First-principles data

Within ωB97X-D3(BJ), gaseous Zn(NHMe)⁺ (singlet, cation of: (methylamido)zinc) (remark: a ground state's spin is unsure; the ion is at best metastable) is found to have a distance between Zn and N of 1.884 angstrom.
the gas-phase protolysis Zn(C2H5)2 + (CH3)2NNH2 → Zn(CH3N(CH3)NH)(C2H5) + C2H6 was studied in ωB97X-D3(BJ), where its Zn–N internuclear separation for the new bond in the first-listed product equals 1.82 angstrom, its MBO(Zn–N) for the new bond in the first product equals 0.97, its Hirshfeld charge of Zn in the first product equals 0.51 e, its H-C bond length in the second product (bond formed by the reaction) equals 1.10 angstrom and its MBO(H–C) for the new bond in the second product equals 0.98.
gaseous Zn(NEtMe)⁺ (triplet, cation of: (ethylmethylamido)zinc) was studied in ωB97X-D3(BJ) (remark: the ion is at best metastable), where its distance between Zn and N equals 2.072 angstrom.